- zinc-blende aluminium phosphide [F4̄3m, #216], boron dopant on a phosphorus site: DD-RSH-CAM max. stable charge state q 1 e
- ordered Ga₀.₇₅Al₀.₂₅P [P4̄3m, #215], carbon dopant on a gallium site, an ordered alloy: DD-RSH-CAM (remark: a further charge may be stable; this method missed its lab check) max. stable charge state q 1 e, lower end of the stable charge-state range -1 e
- zircon-type ZrSiO₄, vanadium dopant on a zirconium site: DD-RSH-CAM (remark: this method missed its lab check) max. stable charge state q 1 e
- CaF2 [Fm-3m], interstitial Cr: r2SCAN with HSE06 band edges (remark: a lower state may be missing; a further charge may be stable; the carriers may be the host's own; a charge may not be stable) max. stable charge state q 4 e
- ordered GeSe₀.₇₅S₀.₂₅ [P1̄, #2], bismuth dopant on a sulfur site, an ordered alloy: hybrid DFT (HSE06) (remark: a charge may not be stable; a further charge may be stable; not checked against measurements) max. stable charge state q 1 e
- Al₇BN₈ [Cm, #8], cerium dopant on a boron site, an ordered alloy: DD-RSH-CAM (remark: not checked against measurements) max. stable charge state q 1 e
- ordered In₀.₂₅Al₀.₇₅P [P4̄3m, #215], boron dopant on a phosphorus site, an ordered alloy: r2SCAN with HSE06 band edges max. stable charge state q 1 e, lower end of the stable charge-state range -2 e
- galena (PbS) [Fm-3m], interstitial Cr: DD-RSH-CAM (remark: a lower state may be missing; a further charge may be stable; this method missed its lab check) max. stable charge state q 2 e, lower end of the stable charge-state range 0.00 e
- paraguanajuatite (bismuth triselenide), potassium interstitial defect: hybrid DFT (HSE06) (remark: a lower state may be missing; this method missed its lab check) max. stable charge state q 1 e, lower end of the stable charge-state range 0.00 e
- ordered Mg₀.₁₂₅Zn₀.₈₇₅Se [F4̄3m, #216], arsenic interstitial defect, an ordered alloy: r2SCAN with HSE06 band edges (remark: a lower state may be missing; the guest may have taken a host atom's site; a further charge may be stable) max. stable charge state q 3 e
- MgAl2O4 spinel [Fd-3m], interstitial Ti: hybrid DFT (HSE06) (remark: a lower state may be missing; a further charge may be stable; this method missed its lab check) max. stable charge state q 4 e, lower end of the stable charge-state range 0.00 e
- ferroelectric LiNbO3 [R3c], Ag on Li's site: hybrid DFT (HSE06) (remark: a further charge may be stable) max. stable charge state q 4 e, lower end of the stable charge-state range 0.00 e
- B adsorbed on free-standing single-layer 2H-MoSe₂: dielectric-dependent range-separated hybrid r2SCAN upper limit of the stable charge-state range 1 e, lowest accessible stable charge state q -1 e
- ordered PbZr₀.₅Ti₀.₅O₃ [R3m, #160], iron interstitial defect: r2SCAN with HSE06 band edges (remark: a lower state may be missing; a further charge may be stable) max. stable charge state q 5 e, lower end of the stable charge-state range 0.00 e
- ordered ZnSe₀.₂₅S₀.₇₅ [P4̄3m, #215], tellurium dopant on a selenium site, an ordered alloy: DD-RSH-CAM (remark: a charge may not be stable; a further charge may be stable) max. stable charge state q 2 e, lower end of the stable charge-state range 0.00 e
- indium(III) antimonide (InSb), platinum dopant on an indium site: DD-RSH-CAM (remark: this method missed its lab check) max. stable charge state q 1 e
- cuprite (dicopper oxide), vanadium dopant on a copper site: r2SCAN with HSE06 band edges (remark: this method missed its lab check) max. stable charge state q 2 e, lower end of the stable charge-state range -1 e
- ordered In₀.₅Al₀.₅P [P4̄m2, #115], chlorine dopant on a phosphorus site: DD-RSH-CAM (remark: a further charge may be stable) max. stable charge state q 2 e, lower end of the stable charge-state range 0.00 e
- ordered GeSe₀.₂₅S₀.₇₅ [P1̄, #2], phosphorus interstitial defect, an ordered alloy: DD-RSH-CAM (remark: a lower state may be missing; a charge may not be stable; a further charge may be stable; this method missed its lab check) max. stable charge state q 3 e
- ordered AlSb₀.₁₂₅As₀.₈₇₅ [F4̄3m, #216], iron interstitial defect, an ordered alloy: r2SCAN with HSE06 band edges (remark: a lower state may be missing; a further charge may be stable; a charge may not be stable) max. stable charge state q 2 e
- F on S's site in free-standing monolayer MoS2 (2H) under 2% biaxial compression: hybrid DFT (HSE06) upper limit of the stable charge-state range 1 e, lowest accessible stable charge state q -1 e
- ferroelectric lithium tantalate, gadolinium dopant on a tantalum site: DD-RSH-CAM (remark: a further charge may be stable) max. stable charge state q 4 e, lower end of the stable charge-state range -2 e
- ordered Hf₀.₅Zr₀.₅O₂ [P2₁, #4], zinc dopant on a hafnium site, an ordered alloy: hybrid DFT (HSE06) max. stable charge state q 2 e, lower end of the stable charge-state range -2 e
- rock-salt lead(II) selenide [Fm3̄m, #225], zirconium dopant on a lead site: hybrid DFT (HSE06) (remark: a further charge may be stable; this method missed its lab check) max. stable charge state q 2 e, lower end of the stable charge-state range 0.00 e